Calculated properties

Calculations on the reaction SiHCl3(g) → SiHCl2* + Cl* (dissociative adsorption) at the two atoms of one dimer (bare Si and bare Si) on otherwise Br-terminated Si(001)-(2×1) (periodic surface cell, 2.36 nm²) with r2SCAN+rVV10 yield an interatomic distance of the newly created Si-Si bond in the reaction product of 2.38 Å and a d(Cl-Si) of the new bond, product of 2.07 Å.